| Compound | Symmetry | System | Method | Remark | Result | experimental value |
|---|---|---|---|---|---|---|
| LiScAuAl | #216 | - | PET-OMat-S (machine-learned potential) | - | volume 16.7 Å³/atom | - |
| A15 Mo3Sn | #223 | As replacing Sn, x_As = 25% | DFT-PBEsol | - | density of states within about 0.4 eV of the Fermi level 0.547 states/eV per atom | - |
| Mn4Co8Pb3Sb | #221 | - | DFT-PBEsol | - | volume 13.4 Å³/atom | - |
| ordered Na0.8Li0.2I (001) surface | #71 | film thickness 11.2 Å | DFT-PBEsol | - | surface energy 0.23 J/m2 | - |
| PbBrI | #166 | neutral interstitial Pb, 24-atom supercell, elemental reference states | r2SCAN+D3(BJ) | - | defect formation energy 1.70 eV | - |
| Ga6AlAs5Sb2 | I-4m2 | neutral As vacancy (site 3 of 3), 28-atom cell, from the pure elements | optB88-vdW | doubtful: it includes the strain energy of another functional's geometry | defect formation energy 2.43 eV | - |
| Sc5In2Al | #69 | Zn replacing Al, 1 of 4 replaced | r2SCAN+D3(BJ)+SOC | - | density of states within about 0.4 eV of the Fermi level 1.088 states/eV per atom | - |
| Ta2Pd4Ag2Hg | #8 | - | DFT-PBEsol | - | density 13.94 g/cm³; mean distance to the nearest neighbour 2.753 Å; lattice constant a 8.781 Å; lattice constant b 3.916 Å; lattice constant c 8.681 Å; β of the conventional cell 106.1 ° | - |
| Co2C | Pnnm | (110) surface, 6.1 Å film | PBEsol+DMFT | - | largest lasting moment of a d shell in the paramagnet 0.853 μB; largest instantaneous moment of a d shell 1.553 μB; mass enhancement of the quasiparticles 2.013 | - |
| MgZr4Zn | P4/mmm | - | DFT (LDA) | doubtful: it includes the strain energy of another functional's geometry | energy of formation -0.09 eV/atom | - |
| Ga | Cmcm | (010) surface, 4.0 Å film | DFT-PBEsol | - | surface energy 0.80 J/m2 | Ga (Cmce): mean surface energy = 0.77 J/m² (293 K) |
| Ag5Te2S | #15 | - | WC | doubtful: it includes the strain energy of another functional's geometry | energy of formation 0.10 eV/atom | - |
| Tl4InBr5 (110) surface | #87 | film thickness 14.6 Å | vdW-DF2 | - | electron affinity 3.09 eV | - |
| ordered HfGa0.5Al1.5 | #166 | - | HSE12 | - | density of states within about 0.4 eV of the Fermi level 0.218 states/eV per atom | - |
| HfSn3S7Te | #156 | Sc replacing Hf, 1 of 4 replaced | DFT-r2SCAN | doubtful: it includes the strain energy of another functional's geometry | substitution energy 0.47 eV | - |
| Ce2Pd2Pb (100) surface | #127 | film thickness 7.8 Å | r2SCAN+SOC | doubtful: it includes the strain energy of another functional's geometry | surface energy 1.31 J/m2 | - |
| Rb2NaIrCl6 (11-20) surface | #164 | film thickness 7.0 Å | BLYP | - | electron affinity 2.75 eV | - |
| SrAcFeO4 | I4mm | - | HSE12 | - | largest spin moment on one atom 4.164 μB | - |
| TiPdGe (11-20) surface | #186 | film thickness 6.3 Å | DFT-r2SCAN | - | work function 4.77 eV | - |
| rock-salt SnSe | Fm-3m | Fe substituting for Sn, 1 in 16 | DFT-r2SCAN | doubtful: the cells may differ in a second way, such as a distortion that only some of them made, so their differences needn't come from the stated change | substitution energy 1.03 eV | - |
| TiIn2 | Cmmm | (010) surface, 13.1 Å film | DFT-PBEsol | - | density of states within about 0.2 eV of the Fermi level 0.517 states/eV per atom | - |
| ZrTeS4 | - | Sb substituting for S (next to 2 Te and 1 Zr) in a sheet, 1 in 48 | DFT-r2SCAN | doubtful: the cells may differ in a second way, such as a distortion that only some of them made, so their differences needn't come from the stated change | electron affinity 5.90 eV | - |
| CuTi2O5 | #15 | neutral O vacancy (4-fold site), 32-atom host supercell | HISS | doubtful: a hybrid seldom loses a moment, so this one has probably kept a false state from its start | calculated widest gap near the Fermi level 0.707 eV; calculated gap between filled and empty levels 0.707 eV; net spin moment of the cell 0.000 μB; largest spin moment on one atom 0.804 μB | - |
| BaIr4In6 | - | (001) film, about 10 Å thick (on the ordered crystal's own axes), with Ga for the outermost In | mBEEF | - | work function 4.05 eV | - |
| BaMg2Au | - | slab model of the (001) surface, thickness ≈ 13 Å, indices referred to the ordered cell | SG4 | - | work function 3.12 eV | - |
| La9In3C2 | #164 | neutral C vacancy, 28-atom supercell, elemental reference states | DFT-PBEsol | - | defect formation energy 0.64 eV | - |
| CaPd4In2Sn | #166 | Ge replacing Sn, x_Ge = 25% | DFT-r2SCAN | - | density of states within about 0.4 eV of the Fermi level 0.342 states/eV per atom | - |
| Cs2NaWF6 | #225 | neutral interstitial Na, 30-atom host supercell | DFT-HSE06 | doubtful: the average over energy may be far from the value at the Fermi level itself, and can even change the other way | density of states within about 0.4 eV of the Fermi level 0.287 states/eV per atom | - |
| rock-salt hafnium monocarbide | #225 | Sb replacing Hf, 1 of 16 replaced | DFT-PBEsol | - | density of states within about 0.4 eV of the Fermi level 0.174 states/eV per atom | - |
| Li2MnTeO6 | #5 | neutral Li vacancy (6-fold site), 30-atom host supercell | DFT-r2SCAN | - | calculated widest gap near the Fermi level 1.972 eV; calculated gap between filled and empty levels 0.000 eV | - |
| Ga2Al2NP3 (11-20) surface | #156 | film thickness 7.3 Å | SevenNet-l3i5+D3(BJ) (machine-learned potential) | - | surface energy 0.63 J/m2 | - |
| Hf2MoRu (110) surface | #123 | film thickness 11.4 Å | mBEEF | - | calculated band gap 0.00 eV | - |